Computed values

According to r2SCAN+rVV10//rev-vdW-DF2, an adlayer of CH on Rh(211) (1.07 nm² cell) (remark: the slab's lower magnetic state isn't used) has an average formation energy per adsorbed species at 0.9 per square nanometre, relative to CH4 and H2 in the gas phase of 0.50 eV, an average formation energy per adsorbed species at 3.7 per square nanometre, relative to CH4 and H2 in the gas phase of 0.57 eV, an average formation energy per adsorbed species at 5.6 per square nanometre, relative to CH4 and H2 in the gas phase of 0.59 eV, an average formation energy per adsorbed species at 7.5 per square nanometre, relative to CH4 and H2 in the gas phase of 0.71 eV, an average formation energy per adsorbed species at 9.4 per square nanometre, relative to CH4 and H2 in the gas phase of 0.87 eV and an average formation energy per adsorbed species at 11.2 per square nanometre, relative to CH4 and H2 in the gas phase of 0.98 eV.